DFT results

- ZrCl₄ on bare low-quartz SiO₂(0001) with siloxane bridges, coverage 0.70 per nm², intact: ωB97M-V//r2SCAN+rVV10 (remark: not checked against measurements) E_slab+ads − E_slab − E_ads,free -0.45 eV
- NiI₂ adsorbed on the Ni (111) facet: rev-vdW-DF2 (remark: this method missed its lab check) chemisorption or physisorption energy (negative if bound) -4.16 eV, reaction energy of formation from solid nickel, gaseous HI and gaseous H₂ -3.27 eV
- HNMe2 adsorbed on β-Si3N4(0001) with 6.0 NH2 and 6.0 NH per nm², coverage 0.67 per nm², intact: r2SCAN+rVV10 (remark: not checked against measurements) E_slab+ads − E_slab − E_ads,free -0.41 eV
- MeSO3H adsorbed on Ru(0001), with a full layer of H in fcc hollows, coverage 0.99 per nm², intact: rev-vdW-DF2 (remark: not checked against measurements) E_slab+ads − E_slab − E_ads,free -0.36 eV
- N₂(ads) on bare monoclinic-phase HfO₂(-111), coverage 0.76 per nm², intact: r2SCAN+rVV10 E_slab+ads − E_slab − E_ads,free -0.40 eV
- H2S adsorbed on bare rutile TiO2(110), coverage 0.87 per nm², intact: HSE06-D3//r2SCAN+rVV10 (remark: not checked against measurements; depends on the slab's thickness) E_slab+ads − E_slab − E_ads,free -0.90 eV
- AlMe2Cl adsorbed on GaN(10-10), with one OH on each top Ga and one H on each top N, coverage 1.01 per nm², intact: ωB97M-V//r2SCAN+rVV10 (remark: not checked against measurements; counts from the monomer, though the vapour can be largely dimers) E_slab+ads − E_slab − E_ads,free -1.93 eV
- SiCl2 adsorbed on Si-terminated NbSi2(10-12): optB88-vdW//rev-vdW-DF2 (remark: the same calculation in rev-vdW-DF2 missed its lab check) chemisorption or physisorption energy (negative if bound) -2.02 eV, formation energy referenced to gas-phase HCl, SiH₄ and H₂ -2.27 eV
- SiMe3Cl adsorbed on Si(100)-(2×1), with one Cl on each dimer atom, coverage 0.85 per nm², intact: HSE06-D3//r2SCAN+rVV10 (remark: not checked against measurements) E_slab+ads − E_slab − E_ads,free -0.36 eV
- AlMe2Cl adsorbed on a free monolayer of MoS2, coverage 0.72 per nm², intact: ωB97M-V//r2SCAN+rVV10 (remark: not checked against measurements; counts from the monomer, though the vapour can be largely dimers) E_slab+ads − E_slab − E_ads,free -0.64 eV
- CoCl2 adsorbed on Co(0001): RPBE//rev-vdW-DF2 (remark: the same calculation in rev-vdW-DF2 missed its lab check) chemisorption or physisorption energy (negative if bound) -1.99 eV, reaction energy of formation from solid cobalt, gaseous HCl and gaseous H₂ -1.07 eV
- CH₃CH(CH₃)CH₃ adsorbed on the Hf/N-terminated HfN(100) surface: optB88-vdW//rev-vdW-DF2 (remark: the same calculation in rev-vdW-DF2 missed its lab check; the program warned about an electronic state) chemisorption or physisorption energy (negative if bound) -0.53 eV, ΔE_form (ref. CH₄(g) and H₂(g)) 1.37 eV